r2SCAN gives the (10-10) surface of Hf (space group P63/mmc) (16.6 Å slab, relaxed in the 1×1 cell, cut between atomic planes 1.84 Å apart, for the Hf atom 0.88 Å below the outermost atom) (remark: r2SCAN probably overstates the clean faces' magnetism) an out-of-plane displacement Δz from the bulk site (positive outward) of -0.06 Å, an in-plane displacement from the bulk position of 0.00 Å, a net Bader charge of -0.10 e, a shortest Hf-Hf interatomic distance of 3.084 Å and a site-resolved magnetic moment of 0.18 μB.

rev-vdW-DF2 gives the reaction Al(CH₃)₃* → Al(CH₃)₂* + CH₃* on Al-terminated RuAl(100) precovered with 1.9 PF₃ per nm² (periodic surface cell of 1.07 square nanometres) (remark: this method puts whole depositions too far uphill; an adsorbed state may be short-lived) a ΔEr (each adsorbed species calculated separately) of 0.37 eV.

r2SCAN+rVV10 gives CF2 adsorbed on Cu(100), with half a layer of Cl in fourfold hollows (c(2×2)) (coverage 0.99 per nm², intact) (remark: a bond of the surface opens) a shortest bond from adsorbate C to surface Cu of 2.01 Å, a shortest bond from adsorbate C to surface Cl of 1.93 Å and a largest change in C–F bond distance upon adsorption of 0.042 Å.

rev-vdW-DF2 predicts that the elementary step chd* → cyclo[CH₂CHCHCHCHCH]* + H* on Ru(0001) with coadsorbed F at 11.8 per nm² (1.02 nm² cell, chd: 1,3-cyclohexadiene) (remark: this method missed its lab check on clean surfaces' barriers; the barrier may be too low, as DFT didn't follow the whole path; any barrier to entering the layer is left out) has an ETS − E(gas-phase reactant) of -0.45 eV.

HISS gives an O vacancy near the interface of HfO2 on GaN(0001) (4.7 Å into the amorphous HfO2 from interface 2, the N face, (000-1), of GaN against HfO2, at a site bonded to 3 Hf, Fermi level at the VBM of GaN, against O2 molecules) (remark: one site in one model; not converged with the cell's size; a lower structure may be missing; not checked against measurements) a ΔHf (q = +2) of -1.03 eV.

HSE06 predicts that an adatom of F on free-standing puckered monolayer GeSe (remark: such sites, shapes and spins missed their lab check) has a height of fluorine above the surface atomic plane of the 2D layer (charge state 0) of 1.78 Å, an atomic charge of F by Bader partitioning, total charge 0 of -0.74 e, a μ_spin, net, at charge -1 of 0.0 μB, a nearest-neighbor F–Ge distance in charge state -1 of 1.79 Å, a height of fluorine above the surface atomic plane of the 2D layer (charge state -1) of 2.29 Å and an atomic charge of F by Bader partitioning, total charge -1 of -0.77 e.

r2SCAN+rVV10 gives tetragonal (P42/nmc) HfO2 with Ba on 6.25% of the cation sites and compensating vacancies on 3.12% of the O sites (clamped to the polar phase's (111) plane at +2% biaxial strain, in its own lowest orientation, one quasi-random Hf30Ba2O62 cell) (remark: the tetragonal cell is distorted, and is tetragonal only on average) a ρ of 9.925 g/cm³ and an effective polar phonon frequency of 250 1/cm.

HSE06 predicts that a Ni atom occupying a Si lattice site in zinc-blende SiGe (an ordered alloy, charge +1, spin 1/2, about C3v symmetry, nucleus: Ge with 1 Ni at 2.34 Å and 3 Si at 2.39 to 2.43 Å, 2.34 Å from the atom with the most spin, mean of 3 alike) (remark: sensitive to the k-mesh; rough, as it's sensitive to the k-mesh; the isotropic part lacks core polarization) has a smallest-magnitude principal value of the ⁷³Ge hyperfine tensor of -12.7 MHz, a ⁷³Ge principal hyperfine coupling constant of intermediate magnitude of -13.9 MHz and a largest-magnitude principal value of the ⁷³Ge hyperfine tensor of -16.6 MHz.

ωB97M-V//r2SCAN+rVV10 gives the reaction La* + Cl* + iPrOH(g) → La(OiPr)* + HCl(g) at a top La atom (originally bonded to 8 Cl) on LaCl₃(10-10) surface (in-plane supercell area: 1.96 nm2) (remark: not checked against measurements) a ΔE of ligand uptake of 0.34 eV.

r2SCAN on r2SCAN+rVV10 geometries gives the reaction Se-Se + CH3OH → Se-OCH3 + H-Se of one molecule with one Se-Se bond in non-crystalline GeSe₂ (at one 2.31 Å bond picked for a low product, with the attacked Se bonded to 1 Se and 1 Ge, and the leaving Se to 1 Se and 1 Ge at an angle of 108° to the bond) (remark: barely checked against measurements; a learned potential made the glass; probably about 0.2 eV too low, to judge by coupled cluster on molecules; the highest of 2 saddles) a transition-state energy relative to the gas-phase molecule and pristine glass of 2.34 eV and a ΔE‡ relative to the molecule's lowest minimum beside the bond of 2.51 eV.

r2SCAN on r2SCAN+rVV10 geometries predicts that a surface Al atom (bonded to 3 N, and to Cl of the adsorbate; 0.1 Å above the adsorbate-free surface's top heavy atom; one of 5 alike) beside reacted TaCl5 (split into Cl4Ta (on Al and N) and Cl (on Al)) on bare AlN(10-10) (coverage 1.08 per nm²) (remark: other products may be lower) has an initial-state Bader charge of Al (no core hole) of 2.40 e, a Bader charge on Al in the core-hole state, including the charge of the hole of 2.65 e and an initial-state ΔBE(Al 2p3/2) range across like atoms (max − min) of 0.82 eV.

r2SCAN+rVV10 gives GaN(10-10) whose top Ga and N atoms carry one OH and one H respectively, after adsorbing 8.1 HF per nm² (in-plane supercell area: 0.99 nm2) (remark: a rebuilt layer, which a real surface needn't reach) a Q_Bader (mean, before modification) of surface Ga that ends up bonded to 1 added F of 1.75 e, a mean net atomic charge (Bader) after modification, surface Ga with 1 added F neighbours of 1.81 e, a mean d(Ga–N) of intact back bonds, pre-modification, surface Ga receiving 1 added F of 1.945 Å and a mean d(Ga–N) of intact back bonds, post-modification, surface Ga with 1 added F of 1.930 Å.

HSE06 ΔSCF on r2SCAN+rVV10 geometries gives an O atom (in CH3O; bonded to C, and to In of the surface) of the adsorbed product of the step MeOH → OMe* + H* (MeOH dissociates at a bond to H) on clean InP(110) (adsorbed at an areal density of 0.68/nm²) (remark: its lab check passed, but had no case like this; the product may have lower forms) an O 1s binding energy (referenced to the vacuum level of the adsorbate-free surface, calibrated to one measured line) of 534.45 eV.

rev-vdW-DF2 gives Sb_3 on bare Si(100)-p(2×2) featuring buckled surface dimers, no passivation (adsorption only, no surface reaction) (remark: the same calculation in r2SCAN+rVV10 missed its lab check) a heaped or upright form energy, taken relative to the flat-lying form of 0.48 eV.

r2SCAN with half a core hole predicts that an O atom (neighbours Ga at 1.91 Å (which has 5 O), Zn at 1.97 Å (4 O), Zn at 2.01 Å (5 O), Zn at 2.06 Å (4 O)) in amorphous indium gallium zinc oxide with an atomic ratio of In:Ga:Zn = 2:1:2 (melt-quench model no. 5, without defects, 1 eV smearing, energy calibration from the experimental ZnO peak position) (remark: such values missed their lab check; a learned potential made the glass) has an E_onset (O K-edge, σ = 0.25 Mb) of 532.52 eV, a centre of gravity of the oxygen K-edge X-ray absorption spectrum over 528–548 eV of 539.19 eV, an O K-edge XANES peak energy (peak 1 of 3) of 535.6 eV, a photon energy of O K-edge absorption peak 2 of 3 of 539.9 eV and an energy of the 3rd of 3 peaks in the O K-edge XAS spectrum of 544.0 eV.

r2SCAN ΔSCF on HSE06 geometries gives an O atom (bonded to 3 Al at 1.74 to 1.95 Å; 2.7 Å from the defect's centre; 3.2 Å into the amorphous Al2O3 from the interface) at an O vacancy with added 2 H (charge 0; 0.8 Å into the amorphous Al2O3 from the interface) in a stack of Al₂O₃ on SiO₂ (both amorphous) (remark: atoms' shifts narrowly missed their lab check; one small model of the interface) an O 1s core-electron binding energy shift (ΔCEBE), zeroed at the interior average of the amorphous Al₂O₃ film without the defect of 0.18 eV.

binary-encounter-Bethe (BEB) theory on Hartree-Fock orbitals with an ωB97M-V threshold gives gaseous NiO(OH) (name: hydroxooxonickel) (remark: not checked against measurements; its ionization threshold is unsure) a total ionisation cross section σ_ion for 12 eV electrons of 0.0398 Å², a total ionisation cross section σ_ion for 15 eV electrons of 0.379 Å² and a total ionisation cross section σ_ion for 20 eV electrons of 1.35 Å².

r2SCAN on r2SCAN+rVV10 geometries predicts that a surface Zr atom (bonded to 6 O, and to N of the adsorbate; 1.3 Å below the adsorbate-free surface's top heavy atom) beside intact adsorbed SiH2(NEt2)2 on bare monoclinic-phase ZrO₂ (-111) substrate (adsorbed at an areal density of 0.75/nm²) has an initial-state Bader charge of Zr (no core hole) of 2.64 e and a Bader charge on Zr in the core-hole state, including the charge of the hole of 2.65 e.

RPBE//rev-vdW-DF2 predicts that Al(CH₃CH(CH₂)CH₃)2F* on Al-terminated Ni₂Al₃(10-11) (remark: the same calculation in rev-vdW-DF2 missed its lab check) has an adsorption energy E_ads (negative = bound) of -0.84 eV and a formation energy referenced to solid Al and gas-phase CH₄, HF and H₂ of 4.20 eV.

HSE06 on r2SCAN geometries gives an In atom (bonded to 6 O at 2.01 to 2.52 Å) in In-Ga-O in the amorphous phase (In:Ga at. ratio 1:5) (quenched, defect-free, sample ID 3) (remark: such values missed their lab check, which had only other elements; a learned potential made the glass) a ¹¹⁵In C_Q of -396 MHz.

rev-vdW-DF2 predicts that Co on W's site beside O on Se's site in free-standing monolayer 2H-WSe2 (remark: such values missed their lab check) has a (-/2-) charge transition level above the VBM of 2.34 eV, a (-/2-) charge transition level below the CBM of -0.74 eV and a (-1/-2) transition level referenced to vacuum of -2.97 eV.

r2SCAN+rVV10 predicts that the band of the C-H stretch of CH3 bonded to N (the higher in wavenumber of 2 such; 2 modes per cell) at the reacting site after the step SiMe3(NMe2) → SiMe3* + NMe2* on pristine Mo(110) (slab model with a cell area of 1.1 nm²) (remark: the product may have lower forms) has an avg. bond length (stretching bonds) of 1.101 Å and a k∥ (Cartesian, interatomic, along the bond) of 27.5 eV/Å².

r2SCAN+rVV10//rev-vdW-DF2 gives AlClI₂* → AlI₂* + Cl* on Al/Co-terminated CoAl(110) with 6.6 Cl/nm² preadsorbed (periodic surface cell of 0.91 square nanometres) (remark: the same calculation in rev-vdW-DF2 missed its lab check on clean surfaces' barriers; the energy of spin polarization is rev-vdW-DF2's; the program warned about an electronic state; the layer rearranges into a higher form than its reference, and a lower one may exist; any barrier to entering the layer is left out; no saddle was found on the path; the slab's lower magnetic state isn't used) a maximum energy along the proposed reaction path, relative to the gas-phase reactant of -0.41 eV.

r2SCAN predicts that vacancy-mediated migration of Si in hafnium diboride (HfB₂) (space group P6/mmm) (Hf sublattice, paired with V_Hf, rich limits at the elemental references or the onset of spontaneous vacancy formation, other compounds not considered) (remark: this method missed its lab check; may not be converged with the cell's size; diffusion in real samples may be far faster) has a diffusion activation energy at the equilibrium vacancy concentration under Hf-rich conditions of 8.25 eV and a diffusion activation energy at the equilibrium vacancy concentration under B-rich conditions of 5.04 eV.